Computed values

crystal; symmetry; theory; remark; energy relative to the P63/mmc order [meV/atom]
hexagonal Ta₂NbN₃; No. 187; PBE; doubtful: it includes the strain energy of another functional's geometry; 2.265
NaLiSe2; P3m1; LAK; doubtful: it includes the strain energy of another functional's geometry; -13.82
trigonal LiNbO₂; No. 156; SevenNet-l3i5 (machine-learned potential); -; 211.5